First-principles data

Q³ α-cristobalite SiO2(101) surface (4.9 SiOH nm⁻²), band of the antisymmetric Hf-Cl stretch of Cl bonded to Hf (one mode per cell) at the reacting site after the step Ge-O-H* + HfCl4 → Ge-O-HfCl3* + HCl (earlier: GeCl4 binds at O-H and loses Cl as HCl, then H2O replaces the grafted group's Cl with OH, releasing HCl (three times)), in-plane cell area of 1.6 nm² / rev-vdW-DF2 (remark: such values missed their lab check in r2SCAN+rVV10; the product may have lower forms; less sure, as it couples to atoms that were held) / vibrational frequency in the harmonic approximation: 297 cm⁻¹